We ran r²SCAN+rVV10 on the reaction Si-CH3 + CH3OH → Si-OCH3 + CH4 of one molecule with one Si-CH3 bond in porous organosilicate glass (SiCOH) with a CH3:Si ratio of 2:3 (Si<sub>27</sub>C<sub>18</sub>O<sub>45</sub>H<sub>54</sub> model) (at one 1.84 Å bond picked as typical, with the attacked Si bonded to 3 O and 1 C, and the leaving C to 3 H and 1 Si at angles of 111°, 111° and 111° to the bond, with the molecule beside it, before it reacts) (remark: the glass is a bond-switching model) and found that its Si–C distance for the scissile bond (attacked to departing atom) is 1.84 angstrom, its Si–O distance (attacked atom to the molecule's O) is 5.53 angstrom, its O(molecule)–H(transferred) distance is 0.97 angstrom and its distance of the transferred hydrogen atom from the leaving carbon atom is 5.12 angstrom. When the reaction Si-C + HCl → Si-Cl + H-C of one molecule with one Si-C bond in H-free amorphous silicon oxycarbide with 9 at.% C (Si<sub>42</sub>C<sub>10</sub>O<sub>64</sub> model) (at one 1.89 Å bond picked as typical, with the attacked Si bonded to 3 O and 1 C, and the leaving C to 4 Si at angles of 107°, 114° and 117° to the bond, at the transition state) is calculated with r²SCAN+rVV10 (remark: the glass is a bond-switching model), the Si–C distance for the scissile bond (attacked to departing atom) is 2.19 angstrom, the Si–Cl distance (attacked atom to the molecule's Cl) is 2.75 angstrom, the Cl(molecule)–H(transferred) distance is 1.90 angstrom and the distance of the transferred hydrogen atom from the leaving carbon atom is 1.19 angstrom.